{"formula": "sulphotsumoite (Bi₃Te₂S)", "xc": "r2SCAN+rVV10", "V_zz at the S nucleus [×10²¹ V/m²]": -0.46, "S quadrupolar asymmetry parameter η_Q": 0.00, "modulus of the sulfur nuclear quadrupole coupling e²Qq/h [MHz]": 0.773, "highest S NQR frequency [MHz]": 0.386}
{"formula": "La₃NiAl₂O₉", "sg": "P-3m1, trigonal", "xc": "r2SCAN+U", "V_zz at the Ni nucleus [×10²¹ V/m²]": 0.28, "Ni quadrupolar asymmetry parameter η_Q": 0.00, "modulus of the nickel nuclear quadrupole coupling e²Qq/h [MHz]": 1.12, "highest Ni NQR frequency [MHz]": 0.558, "V_zz at the Al nucleus [×10²¹ V/m²]": -0.15, "Al quadrupolar asymmetry parameter η_Q": 0.00}
{"formula": "Ag2Au8Sb", "sg": "P4/mmm", "xc": "r²SCAN", "V_zz at the Ag nucleus [×10²¹ V/m²]": 0.39, "Ag quadrupolar asymmetry parameter η_Q": 0.00, "V_zz at the Sb nucleus [×10²¹ V/m²]": 3.44, "Sb quadrupolar asymmetry parameter η_Q": 0.00, "modulus of the antimony nuclear quadrupole coupling e²Qq/h [MHz]": 45.2, "highest Sb NQR frequency [MHz]": 13.6}
{"formula": "Ti₄InC₂Se", "sg": "P-6m2, hexagonal", "xc": "r²SCAN", "V_zz at the In nucleus [×10²¹ V/m²]": -24.5, "In quadrupolar asymmetry parameter η_Q": 0.00, "modulus of the indium nuclear quadrupole coupling e²Qq/h [MHz]": 457, "highest In NQR frequency [MHz]": 76.2, "V_zz at the C nucleus [×10²¹ V/m²]": 0.25, "C quadrupolar asymmetry parameter η_Q": 0.00}
{"formula": "C₈H₂₀Br₂N₂", "sg": "P2₁/c, monoclinic", "xc": "r2SCAN+rVV10", "V_zz at the N nucleus [×10²¹ V/m²]": -0.66, "N quadrupolar asymmetry parameter η_Q": 0.37, "modulus of the nitrogen nuclear quadrupole coupling e²Qq/h [MHz]": 0.326, "highest N NQR frequency [MHz]": 0.274, "V_zz at the Br nucleus [×10²¹ V/m²]": -1.48, "Br quadrupolar asymmetry parameter η_Q": 0.49}
{"formula": "AgSb₂TeS₃", "sg": "R-3m, rhombohedral", "xc": "r2SCAN+rVV10", "V_zz at the Ag nucleus [×10²¹ V/m²]": 12.9, "Ag quadrupolar asymmetry parameter η_Q": 0.00, "V_zz at the Te nucleus [×10²¹ V/m²]": 14.9, "Te quadrupolar asymmetry parameter η_Q": 0.00, "V_zz at the S nucleus [×10²¹ V/m²]": 1.12, "S quadrupolar asymmetry parameter η_Q": 0.65}
{"formula": "Cs2Cr2USe6", "sg": "C2/m", "xc": "r2SCAN+rVV10", "V_zz at the Cs nucleus [×10²¹ V/m²]": -15.2, "Cs quadrupolar asymmetry parameter η_Q": 0.10, "modulus of the cesium nuclear quadrupole coupling e²Qq/h [MHz]": 1.26, "highest Cs NQR frequency [MHz]": 0.269, "V_zz at the Cr nucleus [×10²¹ V/m²]": -0.68, "Cr quadrupolar asymmetry parameter η_Q": 0.19}
{"formula": "Ba₂Ca₂Mg", "sg": "I4/mmm, tetragonal", "xc": "r²SCAN", "V_zz at the Ba nucleus [×10²¹ V/m²]": -1.15, "Ba quadrupolar asymmetry parameter η_Q": 0.00, "modulus of the barium nuclear quadrupole coupling e²Qq/h [MHz]": 6.54, "highest Ba NQR frequency [MHz]": 3.27, "V_zz at the Ca nucleus [×10²¹ V/m²]": 0.19, "Ca quadrupolar asymmetry parameter η_Q": 0.00}